Simulation summary

CaCu3Se3 (space group P63/mmc)
functional: r2SCAN, for the best-conducting or the mean polarisation
Epl of the lowest plasmon mode (best-conducting or average polarization): 1.50 eV

Cu4ZnS5 (space group P3m1)
functional: r2SCAN, for the best-conducting or the mean polarisation
Epl of the lowest plasmon mode (best-conducting or average polarization): 1.82 eV

Hg2TeF5 (space group C2), wavelength: 633, thickness: 10
functional: r2SCAN, for the best-conducting or the mean polarisation
Epl of the lowest plasmon mode (best-conducting or average polarization): 1.99 eV
photon energy at which the interband ε2 reaches 1 for the best-conducting or the mean polarization: 3.52 eV

LiNiGa2 (space group P4/mmm)
functional: r2SCAN+rVV10, for the best-conducting or the mean polarisation
remark: above a zero of ε1 at 1.32 eV that is too damped to count
Epl of the lowest plasmon mode (best-conducting or average polarization): 15.08 eV

BaIr2B2 (space group I4/mmm)
functional: r2SCAN, for the best-conducting or the mean polarisation
remark: above a zero of ε1 at 1.08 eV that is too damped to count
Epl of the lowest plasmon mode (best-conducting or average polarization): 12.37 eV

Ba3AgBi4O12 (space group Im-3)
functional: r2SCAN, for the best-conducting or the mean polarisation
Epl of the lowest plasmon mode (best-conducting or average polarization): 1.81 eV

Na3Zr4Se7 (space group C2/m)
functional: r2SCAN, for the best-conducting or the mean polarisation
remark: above a zero of ε1 at 1.27 eV that is too damped to count
Epl of the lowest plasmon mode (best-conducting or average polarization): 17.88 eV

rutile-type rhodium dioxide
functional: r2SCAN, for the best-conducting or the mean polarisation
remark: above a zero of ε1 at 0.95 eV that is too damped to count
Epl of the lowest plasmon mode (best-conducting or average polarization): 10.09 eV